Compound, Space group, Case, Method, Remark, Result
short-circuited Mo(110)/wurtzite AlN(0001)/Mo(110) capacitor, -, "monodomain ferroelectric 10 cation layers thick, bcc Mo strained to be commensurate with it, sharp interfaces", TASK on r2SCAN+rVV10 geometries, the same calculation in r2SCAN+rVV10 missed its lab check; includes any change in the interface's bonding, electron barrier with polarization pointing away from the electrode minus that with it pointing toward the electrode -0.69 eV
amorphous oxide with a metal composition of In:Ga:Zn = 3:2:1, -, "Ga atom (bonded to 4 O; 2.96 Å from the defect) at interstitial H (charge -1; as H on metal; nearest metals In at 1.9 Å, In at 2.0 Å, Ga at 2.8 Å, Ga at 3.0 Å and In at 3.5 Å)", r²SCAN, such values missed their lab check; a learned potential made the glass; the structure isn't a minimum in HSE06; usually not the lowest form at this charge, ⁷¹Ga quadrupole coupling constant (C_Q) -24.6 MHz; quadrupolar asymmetry 0.61
gas-phase dissociation TeH(NHMe) → TeH + NHMe, -, -, CCSD(T)//ωB97X-D3(BJ), not checked against measurements, 0 K bond dissociation energy 1.90 eV
gas-phase dissociative electron attachment e⁻ + Ti(MeCp)Br3 → Ti(MeCp)Br2 + Br⁻, -, -, PBE0-D3(BJ)//ωB97X-D3(BJ), not checked against measurements, thermodynamic threshold (T = 0 K) -0.30 eV
gaseous HfCl4(AsH3)⁻, -, "doublet, anion of: (arsine)tetrachlorohafnium", ωB97X-D3(BJ), -, shortest distance from the central hafnium atom to a ligand chlorine atom 2.419 Å; maximum centre-to-ligand Hf–Cl distance 2.442 Å; r(Hf-As) 2.743 Å; As-Hf-Cl bond angle (min.) 80 °; widest angle at hafnium between Hf–As and Hf–Cl bonds 157 °; smallest angle between two Hf–Cl bonds at the same Hf atom 95 °
isolated neutral Se–Xe diatomic system, -, putative electronic ground state, scalar-relativistic r2SCAN, -, highest occupied molecular orbital energy at a separation of 0.3 Å -3.84 eV; highest occupied molecular orbital energy at a separation of 0.35 Å -2.12 eV; highest occupied molecular orbital energy at a separation of 0.4 Å -2.91 eV; highest occupied molecular orbital energy at a separation of 0.45 Å -3.03 eV; highest occupied molecular orbital energy at a separation of 0.5 Å -3.40 eV; highest occupied molecular orbital energy at a separation of 0.6 Å -4.13 eV
RhCp(CO)2 adsorbed on Rh(111) precovered with 5.1 O per nm², -, lateral cell area: 1.57 nm², rev-vdW-DF2, -, shortest adsorbate-surface Rh-Rh bond length 2.61 Å; shortest C–Rh bond length between adsorbate and surface 1.94 Å; max. Rh-C bond length (adsorbate) 2.31 Å; longest C-C bond length in the adsorbate 1.44 Å; C–O bond distance in the adsorbate 1.18 Å
CdTe, "F4̄3m, cubic", "H interstitial at the (111) CTB, twinned by rotation, not reflection, net charge +1", PBEsol on r2SCAN geometries, not checked against measurements, "minimum segregation energy over sites in the planar fault, for the side of the polar fault on which the defect has the lower energy, negative if bound to the fault -0.011 eV; dopant segregation energy at the most favorable site near the fault, taken from the side of the polar fault with the lower dopant energy, negative values meaning segregation is favored -0.014 eV"
Ruddlesden-Popper Sr2TiO4, -, "(001) film at +2% biaxial strain, space group Fmm2, the ideal Ruddlesden-Popper cell's axes a ≤ b", GGA-PBEsol, "the same calculation in r2SCAN+rVV10 missed its lab check; functionals disagree on whether it's polar; the cell is polar, so this may be a frozen ferroelectric's response; r2SCAN+rVV10 missed a lab check of how strain shifts anatase's soft mode", soft phonon frequency for polarization along a 46 1/cm; b-axis soft-mode frequency 46 1/cm; wavenumber of the soft transverse optical phonon polarised along c 213 1/cm; soft-mode share of the a-axis lattice permittivity 0.69; proportion of the ionic dielectric response along b arising from the soft phonon 0.69; relative weight of the soft mode in the phonon part of the permittivity (E ∥ c) 0.32
H2O/2OH defect from one additional water molecule in amorphous In-Ga-Zn-O (cation composition 2:3:1), -, "at a site beside a void where it rests at charge 0 as two hydroxyls, with O bonded to Ga at 1.92 Å, In at 2.26 Å, and O bonded to Ga at 1.85 Å, In at 2.28 Å", HSE, "a learned potential made the glass; not checked against measurements, and a related check on crystals missed; one site in one model", E(2 OH) − E(intact molecule) -1.01 eV
the gas-phase dissociative ionization e⁻ + GaHMe → GaMe + H⁺ + 2 e⁻, -, -, ωB97M-V//ωB97X-D3(BJ), not checked against measurements, thermodynamic threshold (T = 0 K) 15.01 eV
(0001) surface of β-Si₃N₄ with NH₂ and NH coverages of 6.0 and 6.0 nm⁻², -, "O atom (in C12H27HfO3; bonded to C and Hf; accepting an H bond from N; one of 3 alike) of the adsorbed product of the step N-H* + Hf(OtBu)4 → N-Hf(OtBu)3* + tBuOH, surface coverage 0.67 nm⁻²", HSE06 ΔSCF on r2SCAN+rVV10 geometries, "its lab check passed, but had no case like this; the product may have lower forms", binding energy E_b of the oxygen 1s level with respect to the vacuum level of the surface without adsorbates (calibrated to one measured line) 534.88 eV
α-quartz SiO₂, "P3₂21, trigonal", "P incorporated on the Si sublattice (P_Si), most favourable atomic arrangement for each defect charge", DD-r2SCAN, not checked against measurements, (+/−) charge transition level above the VBM 7.86 eV; pressure derivative of the (+1/-1) level position above the valence-band maximum 62 meV/GPa; linear pressure coefficient of E_CBM − ε(+1/-1) 67 meV/GPa
"SiH3(NiPr2) adsorbed on AlN(0001), with NH2 on three in four of the top Al atoms and NH3 on the rest", -, "coverage 1.00 per nm², intact", ωB97M-V//r2SCAN+rVV10, not checked against measurements; the slab has an unscreened polarization field, "E_slab+ads − E_slab − E_ads,free -0.62 eV"
amorphous In-Ga-Zn oxide (In:Ga:Zn = 1:2:1), -, "In atom (neighbours O at 2.07, 2.12, 2.21, 2.23, 2.24 and 2.40 Å; nearest metal Ga at 3.03 Å; 2.66 Å from the defect) at interstitial H (charge +1; as a hydroxyl; nearest metals In at 2.7 Å, Ga at 2.9 Å, In at 2.9 Å, Ga at 3.2 Å and Ga at 3.3 Å)", r2SCAN ΔSCF, "not checked against measurements; a learned potential made the glass; includes a lasting rearrangement of the glass; without the cell's charged background, about 0.2 eV higher per unit of positive charge", In 3d core-level shift (CLS) from the mean In binding energy in the pristine film 0.04 eV
adsorbate-free buckled-dimer Si(100)-p(2×2) surface, -, "one impact of a neutral 25 eV He atom, perpendicular impact on a slab at 0 K, lateral offsets of 1.79 Å from an uppermost Si and 0.84 Å from Si lying 1.4 Å below the top, depth positive below the highest host atom", r2SCAN molecular dynamics, "one trajectory, not a mean", distance between the projectile and the closest atom at time 12.4 fs 1.25 Å; distance between the projectile and the closest atom at time 14.8 fs 1.12 Å; distance between the projectile and the closest atom at time 47.7 fs 0.98 Å; distance between the projectile and the closest atom at time 55.9 fs 2.19 Å; distance between the projectile and the closest atom at time 142.7 fs 1.53 Å; distance between the projectile and the closest atom at time 252.4 fs 1.73 Å
isolated neutral N–Ba diatomic system, -, "lowest potential curve found, separated-atom asymptote set to zero", scalar-relativistic ωB97M-V, not checked against measurements, interatomic potential energy U(r) at r = 0.5 Å 784.6 eV; interatomic potential energy U(r) at r = 0.6 Å 448.5 eV; interatomic potential energy U(r) at r = 0.7 Å 273.3 eV; interatomic potential energy U(r) at r = 0.8 Å 172.3 eV; interatomic potential energy U(r) at r = 0.9 Å 107.6 eV; interatomic potential energy U(r) at r = 1 Å 65.42 eV
the gas-phase dissociative electron attachment e⁻ + HfF3 → HfF2⁻ + F, -, -, ωB97M-V//ωB97X-D3(BJ), not checked against measurements, thermodynamic threshold (T = 0 K) 5.78 eV
ZnSe, F-43m, "Ca on Zn's site at the coherent twin boundary on (111), a rotation twin, charge 0", r²SCAN, not checked against measurements, "E_seg at the site nearest the fault plane, negative for binding -0.032 eV; E_seg at the most stable site near the fault, negative for binding -0.065 eV; change in fault energy per 1% of sites, estimated for a dilute random solid solution -0.9 mJ/m²"
"hydroxylated monoclinic HfO₂(1̄11) surface (2.3 terminal OH/nm², 2.3 bridging OH/nm²)", -, "F atom (in F5W; bonded to W; F-W 1.84 Å) of the adsorbed product of the step O-H* + WF6 → O-WF5* + HF, surface coverage 0.76 nm⁻²", r2SCAN on r2SCAN+rVV10 geometries, the product may have lower forms, "ground-state q_Bader(F) -0.58 e; final-state Bader charge of F, including the core-hole charge 0.06 e; Bader electron gain ΔN of the adsorbate in response to core ionization (overestimates the transferred charge) 0.36"
amorphous oxide with a metal composition of In:Ga:Zn = 2:2:1, -, "Zn atom (bonded to 5 O at 1.94 to 2.18 Å), quenched sample no. 2, free of defects", r2SCAN with semicore states, such values missed their lab check; a learned potential made the glass, ⁶⁷Zn NMR quadrupolar coupling parameter C_Q 13.2 MHz
silylation channel of the gas-phase AlH(CH₃)₂ + SiHCl₃ reaction leading to AlH(SiCl₃)(CH₃) + CH₄, -, -, CCSD(T)//ωB97X-D3(BJ), not checked against measurements, Δ_rH(298 K) -9.2 kJ mol⁻¹
zinc blende CdS, -, As interstitial defect (Asᵢ), DD-RSH-CAM, a lower state may be missing; the guest may have taken a host atom's site; a further charge may be stable; this method missed its lab check, q_max (stable charge states) 3 e; lowest thermodynamically stable charge state -1 e
pristine W(110) compared with an amorphous Si₃N₄ surface carrying 4.3 NH₂ and 4.3 NH groups per nm², -, "initial uptake of HfCl4 after the inhibitor hexafluoroacetylacetone (enol) (100 Pa; a layer with a one-molecule gap in each cell wherever it stays), precursor pressure at the surface 10 Pa", transition-state theory on r2SCAN+rVV10 (no better than guessing on published processes), "this method missed its lab check on sticking probabilities; first steps on ideal surfaces, not a film's selectivity; one patch of a glass that a learned potential made; the slab has a lower form; this approach missed its lab check on selectivity; uptake on Si3N4 may be too high; uptake on W(110) may be too high", log10 uptake rate on W(110) minus log10 uptake rate on Si₃N₄ at 150 °C 0.0; log10 uptake rate on W(110) minus log10 uptake rate on Si₃N₄ at 250 °C 0.5; log10 uptake rate on W(110) minus log10 uptake rate on Si₃N₄ at 350 °C 1.0
"Ca-Hf co-doped h-BN-like Al₀.₇₅Sc₀.₂₅N (2.08% Ca, 2.08% Hf of cation sites), constrained to be planar", -, "σ = 0, single SQS configuration, Al₃₄Sc₁₂HfCaN₄₈", r2SCAN+rVV10, -, mean Bader net atomic charge on aluminum 2.51 e; mean Bader net atomic charge on scandium 1.88 e; mean Bader net atomic charge on calcium 1.38 e; mean Bader net atomic charge on hafnium 2.37 e; mean Bader net atomic charge on nitrogen -2.33 e
zinc blende GaAs, "F4̄3m, cubic", "Ga vacancy (V_Ga), most favourable atomic arrangement for each defect charge", HSE, -, "lowest principal elastic dipole moment at charge -1 and E_F = E_v (positive sign: defect expands the lattice) -6.9 eV; elastic dipole P_mid (intermediate eigenvalue, positive for outward expansion of the crystal), charge -1, E_F = VBM -6.8 eV; highest principal component of the elastic dipole tensor, P_max (charge state -1, Fermi level at the valence band maximum, positive for expansion of the host) -2.1 eV"
low-density amorphous structure of InGaZnO₄ at 5.24 grams per cubic centimetre, -, "H atom (neighbours In at 1.79 Å (which has 4 O), In at 2.14 Å (5 O); nearest O at 2.62 and 2.77 Å) at an O vacancy holding two H (charge +1; as two H on metals; the missing O was bonded to 2 In and 2 Zn; nearest metals In at 2.0 Å, In at 2.2 Å, Zn at 2.2 Å, Zn at 2.3 Å and Ga at 3.4 Å)", r²SCAN, a learned potential made the glass; this form is never the stable one in HSE06, s contribution to the local spin moment in the PAW sphere 0.001 electrons
Al₃Li, "Pm3̄m, cubic", Al–Li vacancy pair, GGA-PBEsol, the same calculation in r2SCAN missed its lab check on diffusion in compounds; its lowest form is 2 × Li vacancy plus Li on Al's site, "migration barrier E_m 0.49 eV; E_a of diffusion including the defect formation energy, stoichiometric compound at 300 °C 2.09 eV; E_m relative to the lowest metastable minimum on the path 0.42 eV"
CoSi₂, "Fm3̄m, cubic", "isolated 3.01 nm thick (110) slab, number of atomic layers N = 16", PBEsol on rescaled r2SCAN geometries, not checked against measurements, energy ΔE above the bulk crystalline phase (T = 0 K) 0.103 eV atom⁻¹; (E − E_bulk)/A at 0 K (A the nominal surface area) 1.98 J m⁻²
copper incorporated at one Si lattice site 1.9 Å beneath the NbSi₂(101̄2) surface (Si-terminated), -, -, rev-vdW-DF2, this method missed its lab check on pure metals, "substitution energy E_sub (Cu on the Si site, elemental solid reference states) 1.51 eV; segregation energy relative to the equivalent site 4.1 Å below the surface (negative if this site is favored) 0.02 eV"
gas-phase reaction Cd(OEt)2 → Cd(OEt) + OEt, -, -, a collision-limit estimate on ωB97M(2)//PBE0-D3(BJ), not checked against measurements, upper bound on log10(k∞/s⁻¹) at 200 °C -11.2; upper bound on log10(k∞/s⁻¹) at 300 °C -5.7; upper bound on log10(k∞/s⁻¹) at 400 °C -1.9
gaseous Mo(NH2)Cl4, -, -, ωB97M-V//ωB97X-D3(BJ), -, spin multiplicity of the ground state 2